N(CH3)3* → CH3N(CH2)CH3* + H* over the clean Al-terminated D023-ZrAl3(110) surface / rev-vdW-DF2 (remark: this method missed its lab check) / Ea from the adsorbed reactant 1.46 eV / apparent activation barrier, referenced to the gas-phase reactant 0.31 eV
a 5-layer stack of H-MoTe2 in AbA BcB AbA CaC AbA stacking, sites lettered from the bottom, anions in capitals / optB86b-vdW (remark: not checked against measurements) / average electrostatic potential at the atoms of layer 2 relative to those of layer 1 (layers numbered from the bottom) -42.3 mV / average electrostatic potential at the atoms of layer 3 relative to those of layer 2 (layers numbered from the bottom) 52.7 mV / average electrostatic potential at the atoms of layer 4 relative to those of layer 3 (layers numbered from the bottom) 54.1 mV / average electrostatic potential at the atoms of layer 5 relative to those of layer 4 (layers numbered from the bottom) -60.6 mV
AlN, zinc–magnesium complex (Zn_Al–Mg_Al), charge -1, spin 1/2, about Cs symmetry, nucleus: N with 3 Al at 1.85 to 1.86 Å and 1 Mg at 2.07 Å, 3.15 Å from the atom with the most spin / HSE06 / integrated p spin density inside the atomic PAW sphere 0.041 electrons
amorphous 4:1:1 indium-gallium-zinc oxide, Ga atom (neighbours O at 1.83, 1.84 and 1.91 Å; H at 1.57 Å; nearest metal Ga at 2.98 Å; 1.57 Å from the defect) at an O vacancy with one H 3.5 Å away (charge -1; as H on metal; the missing O was bonded to 2 In and 1 Ga; the metals nearest to the vacant site are In at 1.7 Å, In at 1.8 Å, In at 2.1 Å, In at 3.0 Å and In at 3.6 Å) / r2SCAN ΔSCF (remark: not checked against measurements; a learned potential made the glass; it may ionize in a larger cell; metals trap two of the electrons, and in HSE06 such forms are almost never as stable as charge +1; without the cell's charged background, about 0.2 eV higher per unit of positive charge) / Ga 2p core-level shift (CLS) from the mean Ga binding energy in the pristine film -0.25 eV
amorphous 3:1:2 indium-gallium-zinc oxide, Zn atom (bonded to 4 O; 2.83 Å from the defect) at interstitial H (charge +1; as a hydroxyl; nearest metals Zn at 2.4 Å, Zn at 2.5 Å, Zn at 2.7 Å, Zn at 2.8 Å and Ga at 3.1 Å) / LAK on r2SCAN geometries (remark: such values missed their lab check; a learned potential made the glass) / C_Q (e²qQ/h) of ⁶⁷Zn -14.4 MHz
S-substituted zinc blende ZnO (4.17% of anion sites), supercell of Zn48O46S2, σij = 0 for all components / r2SCAN (remark: not checked against measurements) / unit-cell edge length a 4.585 Å
monolayer α-In2Se3-type AlInTe3 whose planes run Te, Al, Te, In, Te from the bottom, relaxed from a polar starting structure with the fourfold-coordinated metal at the bottom and the sixfold-coordinated one on top / r2SCAN (remark: not checked against measurements; another form is lower than the polar one) / calculated band gap Eg 0.93 eV
antiparallel bilayer of CdCl2 on GaSe midway between AbbA BaC and AbbA CbA stacking, atomic planes listed from the bottom, A/B/C for anions, layers strained to share one in-plane unit cell / rev-vdW-DF2 (remark: not checked against measurements) / out-of-plane potential difference (top minus bottom, in vacuum) 31.2 mV